alpha-Al2O3 [R-3c, No. 167], Be_{Al}, C3 geometry, q = +2 | RPBE at r2SCAN's lattice (remark: the ground state's spin is unsure) | interatomic distance d_Be–O from the defect Be, averaged over 3 adjacent O atoms: 1.583 Å